Simulation summary

We ran DFT-r2SCAN on LaYAl2O6 (P4/mmm) (+2.25% shear strain between [110] and [001]) and found that its electron effective mass is 0.52 m₀. When ordered Mg<sub>0.25</sub>Zn<sub>0.75</sub>S<sub>0.5</sub>Se<sub>0.5</sub> (P3m1, trigonal) (+3% uniaxial deformation along [1-100], cell otherwise fixed) is calculated with DFT-PBEsol, the electron effective mass is 0.14 m₀. When tetragonal zircon BiVO4 (I41/amd) (-2.4% uniaxial strain along [110]) is calculated with GLLB-SC, the electron effective mass is 1.51 m₀. When Pb2HfZrO6 (P4/mmm) is calculated with AM05 (remark: doubtful), the electron effective mass is 0.27 m₀. We ran DFT-PBE on YAl<sub>2</sub>GaN<sub>4</sub> (Cmmm, orthorhombic) (+4.5% biaxial strain in (010), no Poisson relaxation) and found that its electron effective mass is 0.15 m₀. When SrSnO<sub>3</sub> (Imma, orthorhombic) is calculated with DFT-PBE, the electron effective mass is 0.35 m₀. When Li<sub>8</sub>HfO<sub>6</sub> (R-3, rhombohedral) is calculated with DFT-PBEsol (remark: doubtful), the electron effective mass is 1.49 m₀. When Ba<sub>2</sub>SrTi<sub>3</sub>O<sub>9</sub> (P4mm, tetragonal) (+1.5% biaxial strain in (100), no Poisson relaxation) is calculated with DFT-PBE, the electron effective mass is 0.67 m₀.